Calculated properties

CCCHO* + O* → CCCO* + OH* on Rh(211) was studied in harmonic transition-state theory on rev-vdW-DF2 (remark: this method missed its lab check on barriers), where its log10 of the forward rate constant in s⁻¹ at 200 °C, per site at unit coverages equals 1.6, its log10 of the forward rate constant in s⁻¹ at 300 °C, per site at unit coverages equals 3.6, its log10 of the forward rate constant in s⁻¹ at 400 °C, per site at unit coverages equals 5.0 and its log₁₀(k_−1/s⁻¹), reverse step, per site with θ = 1 for each reacting adsorbate, T = 300 °C equals -1.5.

Within RPBE//rev-vdW-DF2, Ru(0001) with adsorbed CH3CHO (remark: the same calculation in rev-vdW-DF2 missed its lab check) is found to have a ΔE_ads (negative for stable adsorption) of -0.20 eV and a ΔE_form with CH4, H2O and H2 gases as the energy reference of 2.51 eV.

ZrO2:Ca (Pca2₁, 3.12% cation-site substitution, 1.56% of O sites vacant for charge balance) (epitaxial constraint: polar phase (111), biaxial strain +1%, orientation of lowest energy for this phase, 1 SQS, Zr31CaO63) was studied in DFT (PBEsol) (remark: not checked against measurements), where its energy relative to the polar orthorhombic Pca2_1 film equals 0.0 meV per formula unit.

Within binary-encounter-Bethe (BEB) theory on Hartree-Fock orbitals with an ωB97M-V threshold, gaseous SrBr2 (name: strontium dibromide) (remark: not checked against measurements) is found to have an electron collisional ionisation rate coefficient in a Maxwellian plasma with kT_e = 2 eV of 7.5e-16 m³/s, an electron collisional ionisation rate coefficient in a Maxwellian plasma with kT_e = 3 eV of 5.4e-15 m³/s, an electron collisional ionisation rate coefficient in a Maxwellian plasma with kT_e = 5 eV of 2.9e-14 m³/s and an electron collisional ionisation rate coefficient in a Maxwellian plasma with kT_e = 10 eV of 1.2e-13 m³/s.